Simulation summary

[r²SCAN with spin-orbit coupling] K2TlVO4 [I-42m]: band gap with spin-orbit coupling in r2SCAN = 2.89 eV
[r²SCAN with spin-orbit coupling] NaSbTeSe [Cc]: band gap with spin-orbit coupling in r2SCAN = 0.11 eV
[r²SCAN with spin-orbit coupling] Cu2CdHfTe4 [P-42m]: band gap with spin-orbit coupling in r2SCAN = 1.62 eV
[r²SCAN with spin-orbit coupling] LiGeIrO4 [Imma]: band gap with spin-orbit coupling in r2SCAN = 2.28 eV
[r²SCAN with spin-orbit coupling] CsCdBrCl2 [P4/mmm]: band gap with spin-orbit coupling in r2SCAN = 1.99 eV
[r²SCAN with spin-orbit coupling] ordered In0.5Ga0.5I [Pmma]: band gap with spin-orbit coupling in r2SCAN = 1.43 eV